Calculated properties

Crystal	Space group	Case	Method	Result
monoclinic ZrCoZn11	C2/m	-	DFT-r2SCAN	mean Bader basin volume (Zr) 16.1 Å³; mean Bader basin volume (Co) 13.1 Å³; mean Bader basin volume (Zn) 14.2 Å³
CaEu(OH)2Cl2	P3m1	151Eu Mössbauer spectrum	DFT-r2SCAN	isomer shift against EuF3 (Eu) -12.6 mm/s; quadrupole coupling (Eu) 18.58 mm/s; field gradient Vzz (Eu) 14.8 ×10²¹ V/m²; field gradient's asymmetry (Eu) 0.00